First-principles data

Crystal & Symmetry & Theory & Result & lab value \\
\hline
CdAlSbSe & R3m & DFT-HSE06 & calculated least direct gap 1.03 eV; density 4.85 g/cm³ & - \\
CaMg$_{2}$As$_{2}$ & P-3m1 & DFT-r2SCAN & electronic permittivity by r2SCAN 7.68 & - \\
vaterite-type erbium borate & C2/c & DFT-HSE06 & energy of formation -3.29 eV per atom & - \\
Nb$_{6}$Zn$_{7}$ & R-3m & DFT-r2SCAN & ratio of the second-greatest to the greatest of the three principal plasma energies 0.79; share of sunlight that a flat surface absorbs 40 %; transmittance of daylight through a film 200 nm thick 0.00 %; plasmonic quality −ε1/ε2 at 555 nm 0.13; reflectance at 555 nm 58 %; contrast of the reflectance between polarisations at 555 nm 8 points & - \\
LiNbF6 & R-3 & DD-RSH-CAM with spin-orbit coupling & calculated excess of the least direct gap over the band gap by DD-RSH-CAM 0.04 eV & - \\
LaC & P-1 & r2SCAN, from the optical spectrum & plasma energy of the free electrons 2.94 eV & - \\
Mn$_{2}$FeSn$_{3}$ & Cmmm & r2SCAN+DMFT at 600 K with a fixed double counting, paramagnetic, from the conductivity under 0.5 eV & plasma energy of the conductivity under 0.5 eV by DMFT 3.19 eV & - \\
(100)-oriented rock salt calcium monotelluride surface & Fm-3m & r2SCAN+rVV10 & ionization potential 4.87 eV & - \\
Al2PN & I-42d & DFT-r2SCAN & density 2.80 g/cm³; cohesive energy 4.83 eV/atom & - \\
Y$_{3}$AsSe$_{2}$ & Immm & DFT-r2SCAN & energy of formation -2.00 eV per atom & - \\
Heusler ScAu$_{2}$In & - & anisotropic Eliashberg theory in r2SCAN & superconducting temperature by anisotropic Eliashberg theory in r2SCAN 1.6 K & ScAu2In (CsCl type, Pm-3m): superconducting temperature = 3.02 K \\
Bi2O2(BO3) & Cmc21 & r2SCAN+rVV10, from the Fermi surface & mean plasma frequency 2.24 eV & - \\
ZrCuSiAs & P4/nmm & DFT-r2SCAN & energy of formation -0.68 eV per atom & - \\
Ba$_{2}$ZnGe$_{2}$O$_{7}$ & P-42$_{1}$m & phonons at Γ and the response to a field (r2SCAN) & static permittivity, as AMSET was given it 9.0; polar phonon's effective energy 45 meV & - \\
Ca2YIr4Ge4 & I-42m & DFT-r2SCAN & net moment 0.00 μB per atom & - \\
TmNiGe & Pnma & DFT-r2SCAN & mean ε2 of the transitions between bands from 800 to 2500 nm 18.1; mean absorption of a small sphere in water from 700 to 1350 nm 7.3 μm² per μm³; mean absorption of a small sphere in water from 400 to 700 nm 15.8 μm² per μm³ & - \\